At the r2SCAN+rVV10 level, propane adsorbed on hydroxylated α-Al2O3(0001), with 15.3 bridging OH per nm² (coverage 0.73 × 10¹⁴ cm⁻², molecular state) shows a shortest intermolecular-type (nonbonded) H···H distance, adsorbed species to surface of 2.05 Å.
According to r2SCAN+rVV10, HCl on H-terminated Si0.5Ge0.5(100)-(2×1), with one H per dimer atom (coverage 0.82 × 10¹⁴ cm⁻², molecular state) (remark: one random arrangement of the alloy) has a shortest intermolecular-type (nonbonded) H···H distance, adsorbed species to surface of 1.85 Å and a largest Cl-H bond length change upon adsorption of 0.012 Å.
According to r2SCAN+rVV10, SiH2(NHtBu)2 adsorbed on Si(100)-(2×1), with one H on each dimer atom (coverage 0.42 × 10¹⁴ cm⁻², molecular state) has a shortest intermolecular-type (nonbonded) H···H distance, adsorbed species to surface of 2.17 Å.
According to r2SCAN+rVV10, Mo(NtBu)2(NMe2)2 adsorbed on α-cristobalite SiO2(101) with 2.4 OSiMe3 and 2.4 OH per nm² (coverage 0.61 × 10¹⁴ cm⁻², molecular state) (remark: one of several forms of this termination) has a shortest intermolecular-type (nonbonded) H···H distance, adsorbed species to surface of 2.18 Å.
According to r2SCAN+rVV10, the H2S adsorption complex on fully NH-terminated TiN(111), the NH sitting in the following N layer positions (coverage 1.08 × 10¹⁴ cm⁻², molecular state) (remark: an idealized termination) has a shortest intermolecular-type (nonbonded) H···H distance, adsorbed species to surface of 2.05 Å and a largest S-H bond length change upon adsorption of 0.010 Å.
At the r2SCAN+rVV10 level, atomic H adsorbed on diamond(100)-(2×1), with one H on each dimer atom (adsorbate loading of 0.99 per nm²) shows a shortest intermolecular-type (nonbonded) H···H distance, adsorbed species to surface of 2.28 Å.